Simulation summary

Within DFT-r2SCAN, a Ga atom (bonded to 4 O; 3.35 Å from the defect) at an O vacancy (charge +2; the missing O was bonded to 2 In, 1 Ga and 1 Zn; nearest metals In at 2.3 Å, Zn at 2.5 Å, In at 3.0 Å, Ga at 3.3 Å and Ga at 3.4 Å) in a-InGaZnO4 (cooling rate 270 K/ps) (remark: such values missed their lab check; a learned potential made the glass; includes a lasting rearrangement of the glass) is found to have a ⁷¹Ga quadrupolar coupling constant C_Q of 26.6 MHz and an EFG asymmetry parameter η of 0.29.